Calculated properties

- gaseous PH(NHMe)2⁺, doublet, cation of: bis(methylamino)phosphine: ωB97X-D3(BJ) Hirshfeld charge on P 0.46 e, Hirshfeld (stockholder) charge of the terminal H directly attached to the central P 0.06 e, least positive Hirshfeld charge on one methylamido ligand 0.20 e, most positive Hirshfeld charge on one methylamido ligand 0.28 e, Hirshfeld spin population on the P atom 0.53, integrated spin density on the monoatomic H ligand of the central P (Hirshfeld partitioning) 0.08
- the reaction Ti(N(CH3)2)2Cl2(g) + Si3H8(g) → TiSi2(s) + 2 CH3NCH2(g) + SiCl2(g) + 5 H2(g): r²SCAN+rVV10//rev-vdW-DF2 (remark: this method missed its lab check, putting depositions too far uphill) reaction energy from total electronic energies 4.53 eV, thermodynamic driving force as ΔG of reaction at 200 °C, each gas at 1 bar 0.60 eV, thermodynamic driving force as ΔG of reaction at 300 °C, each gas at 1 bar -0.10 eV, thermodynamic driving force as ΔG of reaction at 400 °C, each gas at 1 bar -0.81 eV
- cyclo[C(CH3)CH2CH2CH2CH2]* on Ru(0001): RPBE//rev-vdW-DF2 (remark: the same calculation in rev-vdW-DF2 missed its lab check) formation energy referenced to gas-phase CH4 and H2 6.36 eV
- the gas-phase dissociative ionization e⁻ + RuI2 → RuI⁺ + I + 2 e⁻: CCSD(T)//ωB97X-D3(BJ) (remark: not checked against measurements; includes a large, rough spin-orbit shift) thermodynamic threshold (T = 0 K) 10.51 eV
- MoO(OH)* dissociation to MoO2* and H* on Mo/Si-terminated t-MoSi2(110): harmonic transition-state theory on RPBE//rev-vdW-DF2 log10 of the forward rate coefficient in s⁻¹ at 200 °C 4.1, log10 of the forward rate coefficient in s⁻¹ at 300 °C 5.6, log10 of the forward rate coefficient in s⁻¹ at 400 °C 6.6, log10(k_rev/s⁻¹) at 300 °C, per site at unit coverages 4.0
- fcc Ir(100) with one adsorbed Ir atom per cell, 118 Å² surface supercell: PBEsol + Boltzmann transport (remark: the same calculation in r2SCAN missed its lab check) degree of diffuse electron scattering, 1 - p (0 when purely specular) 0.495, resistivity increase due to surface scattering times film thickness, per surface, for thick films 3.63 μΩ cm nm, σ_diff per defect 27.4 Å², defect contribution to resistivity times film thickness, relative to the clean surface and normalized to 1 defect/nm² 2.01 μΩ cm nm
- gaseous CF3CF2CHF2, name: 1,1,1,2,2,3,3-heptafluoropropane: B2GP-PLYP-D3(BJ)//ωB97X-D3(BJ) (remark: not checked against measurements; the ion is at best metastable) EA (adiabatic, highly elongated anion geometry) -0.16 eV, VDE of the anion (substantial bond elongation) 3.23 eV
- H2O/chlorinated m-HfO2(-111) with 2.3 terminal + 6.9 bridging Cl nm⁻², molecular adsorption, coverage 0.76 nm⁻²: RPA+rSE@PBEsol//r²SCAN+rVV10 (remark: not checked against measurements) E_slab+ads − E_slab − E_ads,free -0.44 eV
- K + Tc system (two neutral atoms in free space), energetically lowest electronic state obtained: scalar-relativistic r²SCAN highest occupied molecular orbital energy at a separation of 0.25 Å -5.52 eV, highest occupied molecular orbital energy at a separation of 0.3 Å -4.44 eV, highest occupied molecular orbital energy at a separation of 0.35 Å -4.41 eV, highest occupied molecular orbital energy at a separation of 0.4 Å -5.19 eV, highest occupied molecular orbital energy at a separation of 0.45 Å -5.36 eV, highest occupied molecular orbital energy at a separation of 0.5 Å -6.18 eV
- gas-phase dissociative ionization e⁻ + MoCl4(NCMe) → MoCl4 + MeCN⁺ + 2 e⁻, NCMe: acetonitrile: r²SCAN-D4//ωB97X-D3(BJ) (remark: not checked against measurements) thermodynamic threshold (T = 0 K) 12.48 eV
- the gas-phase dissociative ionization e⁻ + GeH2(CF3) → GeH2 + CF3⁺ + 2 e⁻: PBE0-D3(BJ)//ωB97X-D3(BJ) (remark: not checked against measurements) thermodynamic threshold (T = 0 K) 11.15 eV
- NH2 adsorbed on Si0.5Ge0.5(100)-(2×1), with one Cl on each dimer atom, coverage 0.82 per nm², intact: r²SCAN+rVV10 (remark: distant slab atoms move, so it may depend on the cell's size; one random arrangement of the alloy; at best metastable, as a reacted form is lower in r2SCAN+rVV10; a bond of the surface opens) shortest N_ads–Si_surf bond distance 1.77 Å, largest Δr(N–H) upon adsorption -0.007 Å
- otherwise hydrogen-covered silicon (001)-(2×1) surface with SB steps in the rebonded configuration, reaction SnCl4(g) → SnCl3* + Cl* (dissociative adsorption) at the two atoms of the upper terrace's last dimer (bare Si and bare Si), 4.73 nm² surface cell: HSE06-D3(BJ)//r²SCAN+rVV10 with a ωB97M-V cluster correction (remark: not checked against measurements; a bare dimer is flat rather than buckled in some state) reaction energy relative to the separated reactants -3.36 eV
- MgO in Fm-3m, N on O's site next to interstitial H, charge 0, C3v symmetry, local vibrational mode: the highest of 2, mainly a stretch of N-H: RPBE at r²SCAN's lattice wave number within the harmonic approximation 3368 1/cm
- pristine W(110) compared with an amorphous Si3N4 surface carrying 4.3 NH2 and 4.3 NH groups per nm², initial uptake of bis(cyclopentadienyl)dimethylhafnium after the inhibitor butanal (100 Pa; a layer with a one-molecule gap in each cell wherever it stays), precursor pressure at the surface 10 Pa: transition-state theory on optB88-vdW//r²SCAN+rVV10 (no better than guessing on published processes) (remark: r2SCAN+rVV10 missed its lab check on sticking probabilities; first steps on ideal surfaces, not a film's selectivity; one patch of a glass that a learned potential made; the slab has a lower form; this approach missed its lab check on selectivity; uptake on W(110) is rough) log10 of the uptake selectivity for W(110) over Si3N4 (ratio of rates) at 150 °C 5.7, log10 of the uptake selectivity for W(110) over Si3N4 (ratio of rates) at 250 °C 4.2
- amorphous Si3N4 with 4.3 NH2 and 4.3 NH per nm², etch step (*N)3Si(NH2) + HF(g) + H2O(g) → (*N)3SiF + H2O(g) + NH3(g) (HF replacing NH2, with H2O as the proton's relay), at the Si that starts bonded to N at 1.72, N at 1.75, N at 1.77 and N at 1.77 Å, whose 1.72 Å bond breaks, 1.16 nm² cell: HSE06-D3(BJ)//r²SCAN+rVV10 (remark: not checked against measurements; one patch of a glass that a learned potential made; one site of one small amorphous model; the surface is metastable, as it has a lower form) E(slab with both reactants co-adsorbed) − E(slab) − ΣE(isolated molecules) -1.60 eV